Simulation summary

According to MS-B86bl, Pb substituting for In in Mg2RuIn in P63/mmc (1 in 8) has a density of states within about 0.4 eV of the Fermi level of 0.549 states/eV per atom.
According to r2SCAN+SOC, orthorhombic Zr₆Zn₅In in Immm has a density of states within about 0.4 eV of the Fermi level of 0.624 states/eV per atom.
At the LDA level, the neutral point defect Cᵢ in monoclinic Si₂C in P2/m (cell size N_atoms = 24) shows a density of states within about 0.4 eV of the Fermi level of 0.157 states/eV per atom.
At the HISS level, the neutral point defect Mo(Nb) in monoclinic MoNbAs₃ in C2/m (cell size N_atoms = 30) shows a density of states within about 0.4 eV of the Fermi level of 0.344 states/eV per atom.
According to vdW-DF-C09, the point defect Au(Ag) (14-fold site) in hexagonal Ag₄Zn₃ in P6/mmm (6.25% Au-doped) (remark: doubtful: the cells may differ in a second way, such as a distortion that only some of them made, so their differences needn't come from the stated change) has a density of states within about 0.4 eV of the Fermi level of 0.302 states/eV per atom.
At the rVV10 level, Ag5Al in P4/mmm shows a density of states within about 0.4 eV of the Fermi level of 0.283 states/eV per atom.
According to PBEsol, hexagonal La₃HfBi₅ in P6₃/mcm has a density of states within about 0.4 eV of the Fermi level of 0.395 states/eV per atom.
According to HSE06, tetragonal Ni₇PdPt₈ in I4/mmm (mid pair) (remark: doubtful: the run may have ended in a false, metastable or unconverged electronic or spin state) has a density of states within about 0.4 eV of the Fermi level of 0.350 states/eV per atom, a spin polarisation near the Fermi level of -31.82 %, a net spin moment of the cell of 23.6 μB and a largest spin moment on one atom of 1.426 μB.
According to BEEF-vdW, the point defect Ru(Fe) (next to 8 Fe) in D03-ordered Fe₃Al (substitution level 1/24) has a density of states within about 0.4 eV of the Fermi level of 0.986 states/eV per atom, a spin polarisation near the Fermi level of -43.56 %, a net spin moment of the cell of 49.28 μB and a largest spin moment on one atom of 2.431 μB.
At the BEEF-vdW level, a neutral Pd vacancy (site 1 of 4) in TaPd9Zn2 in P4/mmm (48-atom cell) shows a density of states within about 0.4 eV of the Fermi level of 0.702 states/eV per atom.
According to r2SCAN, the point defect Se(P) in orthorhombic BaPd₂PSb in Fmmm (substitution level 1/6) has a density of states within about 0.4 eV of the Fermi level of 0.390 states/eV per atom.
According to r2SCAN, the neutral point defect Mo(Ta) (site 4 of 5) in orthorhombic Ta₇Mo in Pmmm (cell size N_atoms = 32) has a density of states within about 0.4 eV of the Fermi level of 1.083 states/eV per atom.